Computed values

r2SCAN on HSE06 geometries gives the silicon–carbon complex (SiHf–CO) in baddeleyite-type HfO2 (charge +1, spin 1/2, on the O site with 4 Hf at a mean 2.20 Å, about C1 symmetry, nucleus: O with 3 Hf at 2.01 to 2.13 Å, 3.13 Å from the atom with the most spin) (remark: this charge is never the stable one) a ¹⁷O CQ of 0.45 MHz and a N↑ − N↓ in the atom's Voronoi cell of 0.014 electrons.

r2SCAN on HSE06 geometries gives the vacancy–aluminum complex (VO–AlSi) in alpha-quartz SiO2 (charge 0, spin 1/2, about C1 symmetry, nucleus: O with 2 Si at 1.60 to 1.62 Å, 1.6 Å from the atom with the most spin, the higher in isotropic coupling's size of 2 such) (remark: this charge is never the stable one) a ¹⁷O CQ of -5.28 MHz and a N↑ − N↓ in the atom's Voronoi cell of 0.057 electrons.

r2SCAN on HSE06 geometries predicts that C on Al's site next to a vacancy of Al in alpha-Al2O3 (space group R-3c) (charge -1, spin 1/2, about C1 symmetry, nucleus: O with 4 Al at 1.86 to 2.05 Å, 2.32 Å from the atom with the most spin) has a ¹⁷O CQ of 2.96 MHz and a N↑ − N↓ in the atom's Voronoi cell of 0.121 electrons.

r2SCAN on HSE06 geometries predicts that the nitrogen–lithium complex (NO–LiZn) in monoclinic InGaZnO4 (space group P2/m, no. 10) (Ga and Zn ordered in rows, charge +3, spin 1/2, on the O site with 2 Ga and 2 Zn at a mean 1.99 Å, about C1 symmetry, nucleus: O with 1 N at 1.32 Å and 2 In at 2.22 to 2.46 Å, 1.32 Å from the atom with the most spin) has a ¹⁷O CQ of -10.9 MHz and a N↑ − N↓ in the atom's Voronoi cell of 0.192 electrons.

r2SCAN on HSE06 geometries predicts that the hydrogen–hydrogen complex (H_i–H_i) in rutile TiO2 (space group P42/mnm, no. 136) (charge +1, spin 1/2, about C1 symmetry, nucleus: O with 3 Ti at 1.89 to 2.04 Å and 1 H at 2.01 Å, 2.04 Å from the atom with the most spin) (remark: this charge is never the stable one) has a ¹⁷O CQ of -1.14 MHz and a N↑ − N↓ in the atom's Voronoi cell of 0.010 electrons.